| compound | case | method | remark | thermodynamic threshold energy at 0 K [eV] |
|---|---|---|---|---|
| gas-phase dissociative ionization e⁻ + TaCl4(OPh) → TaCl3(OPh)⁺ + Cl + 2 e⁻ | - | r²SCAN-D4//ωB97X-D3(BJ) | not checked against measurements | 10.31 |
| ionizing collision of an electron with a free TaOF2 molecule producing TaF2 + O⁺ + 2e | - | r²SCAN-D4//ωB97X-D3(BJ) | not checked against measurements; a ground state's spin is unsure | 21.82 |
| the gas-phase dissociative electron attachment e⁻ + Si(NMe2)4 → Si(NMe2)3⁻ + NMe2 | - | PBE0-D3(BJ)//ωB97X-D3(BJ) | not checked against measurements | 3.09 |
| gas-phase dissociative ionization e⁻ + Se(SiMe3)F → Se(SiMe3) + F⁺ + 2 e⁻ | - | ωB97M-V//ωB97X-D3(BJ) | not checked against measurements | 20.75 |
| gas-phase dissociative electron attachment e⁻ + NiCl2(SMe2) → NiCl(SMe2)⁻ + Cl | - | r²SCAN-D4//ωB97X-D3(BJ) | not checked against measurements; the double hybrid and the other functionals disagree | 2.31 |
| gas-phase dissociative ionization e⁻ + CpH → Cp + H⁺ + 2 e⁻ | parent molecule: cyclopentadiene | ωB97M-V//ωB97X-D3(BJ) | - | 16.89 |
| reaction CF3CF=CHF(g) + e⁻ → CHFCFCF2⁻(g) + F(g) | parent molecule: (Z)-1,2,3,3,3-pentafluoropropene | PBE0-D3(BJ)//ωB97X-D3(BJ) | not checked against measurements | 3.70 |
| e + HfCl(NH2)2 → NH2 + HfCl(NH2)+ + 2e (dissociative ionization, gas phase) | - | ωB97M-V//ωB97X-D3(BJ) | not checked against measurements | 11.36 |
| ionizing collision of an electron with a free AsOCl2 molecule producing AsCl2 + O⁺ + 2e | - | CCSD(T)//ωB97X-D3(BJ) | not checked against measurements | 16.81 |
| gas-phase ion-pair formation e⁻ + AlCl(NMe2)2 → Al(NMe2)2⁺ + Cl⁻ + e⁻ | - | ωB97M-V//ωB97X-D3(BJ) | not checked against measurements | 7.92 |
| process e⁻ + Au(PH3) → Au⁻ + PH3 (DEA, gas phase) | - | B2GP-PLYP-D3(BJ)//ωB97X-D3(BJ) | not checked against measurements | -1.23 |
| reaction ZrF(OH)(g) + e⁻ → ZrF(g) + OH⁺(g) + 2e⁻ | - | CCSD(T)//ωB97X-D3(BJ) | not checked against measurements; a ground state's spin is unsure | 18.31 |
| dipolar dissociation (DD) channel e⁻ + TaH2F2 → F⁻ + [TaH2F]⁺ + e⁻ (gas phase) | - | ωB97M-V//ωB97X-D3(BJ) | not checked against measurements | 11.23 |
| dipolar dissociation (DD) channel e⁻ + BiF5 → F⁻ + [BiF4]⁺ + e⁻ (gas phase) | - | CCSD(T)//ωB97X-D3(BJ) | not checked against measurements | 10.44 |
| gas-phase ion-pair formation e⁻ + GeH3(tBu) → GeH3⁻ + tBu⁺ + e⁻ | - | PBE0-D3(BJ)//ωB97X-D3(BJ) | not checked against measurements | 7.96 |
| ionizing collision of an electron with a free RuHF3 molecule producing RuF3 + H⁺ + 2e | - | ωB97M-V//ωB97X-D3(BJ) | not checked against measurements; a ground state's spin is unsure | 15.76 |
| gas-phase dissociative electron attachment e⁻ + n-C5H12 → nPr + C2H5⁻ | parent molecule: pentane | PBE0-D3(BJ)//ωB97X-D3(BJ) | not checked against measurements | 3.96 |
| gas-phase dissociative ionization e⁻ + GaMe2(OSiMe3) → GaMe(OSiMe3)⁺ + CH3 + 2 e⁻ | - | r²SCAN-D4//ωB97X-D3(BJ) | not checked against measurements | 9.31 |
| the gas-phase dissociative electron attachment e⁻ + HfH3Cl → HfH3⁻ + Cl | - | PBE0-D3(BJ)//ωB97X-D3(BJ) | not checked against measurements; a ground state's spin is unsure | 5.03 |
| gas-phase dissociative electron attachment e⁻ + Ta(NtBu)(NEt2) → Ta(NEt2)⁻ + NtBu | - | ωB97M-V//ωB97X-D3(BJ) | not checked against measurements | 5.64 |
| gas-phase dissociative electron attachment e⁻ + ZnCl(StBu) → ZnCl⁻ + StBu | - | ωB97M-V//ωB97X-D3(BJ) | not checked against measurements | 1.25 |
| gas-phase dissociative electron attachment e⁻ + AlCl(OSiMe3) → Al(OSiMe3) + Cl⁻ | - | B2GP-PLYP-D3(BJ)//ωB97X-D3(BJ) | not checked against measurements | -0.52 |
| the gas-phase ion-pair formation e⁻ + Mo(CO)2(PH3) → Mo(CO)2⁻ + PH3⁺ + e⁻ | - | PBE0-D3(BJ)//ωB97X-D3(BJ) | not checked against measurements | 10.40 |
| gas-phase dissociative ionization e⁻ + AlMe2(SiMe3) → AlMe(SiMe3) + CH3⁺ + 2 e⁻ | - | r²SCAN-D4//ωB97X-D3(BJ) | not checked against measurements | 13.29 |
| the gas-phase dissociative ionization e⁻ + phenol → C6H5O (SMILES Oc1[c]cccc1) + H⁺ + 2 e⁻ | - | PBE0-D3(BJ)//ωB97X-D3(BJ) | - | 18.29 |
| ionizing collision of an electron with a free WOS molecule producing WS + O⁺ + 2e | - | PBE0-D3(BJ)//ωB97X-D3(BJ) | not checked against measurements; a ground state's spin is unsure | 20.86 |
| ionizing collision of an electron with a free BCl(NH2) molecule producing B(NH2) + Cl⁺ + 2e | - | r²SCAN-D4//ωB97X-D3(BJ) | not checked against measurements | 17.18 |
| gas-phase formation of the bare Rh⁺ ion via e⁻ + Rh(PH3) → Rh⁺ + PH3 + 2e⁻ | - | B2GP-PLYP-D3(BJ)//ωB97X-D3(BJ) | not checked against measurements; an atom's spin-orbit lowering may be too small | 9.41 |
| gas-phase dissociative electron attachment e⁻ + MoO2(acac) → MoO2 + acac⁻ | acac: acetylacetonato | PBE0-D3(BJ)//ωB97X-D3(BJ) | not checked against measurements | 2.48 |
| the gas-phase dissociative electron attachment e⁻ + Ta(O)Me → TaO + CH3⁻ | - | r²SCAN-D4//ωB97X-D3(BJ) | not checked against measurements | 2.86 |
| gas-phase dissociative ionization e⁻ + PH2(NHtBu) → PH2⁺ + NHtBu + 2 e⁻ | - | B2GP-PLYP-D3(BJ)//ωB97X-D3(BJ) | not checked against measurements | 12.81 |
| the gas-phase dissociative ionization e⁻ + SiEt(OMe) → Si(OMe) + C2H5⁺ + 2 e⁻ | - | B2GP-PLYP-D3(BJ)//ωB97X-D3(BJ) | not checked against measurements | 10.96 |